Simulation summary

Within mBEEF, cubic TiV₂Mo (110) (space group F4̄3m) (8.6 Å film) is found to have a work function of 4.6 eV. In_Ge in monoclinic Na₂GeHfSe₄ (space group P2/m) (1 in 4) was studied in HSE12, where its theoretical widest gap near the Fermi level equals 1.160 eV and its theoretical gap between filled and empty levels equals 0.000 eV.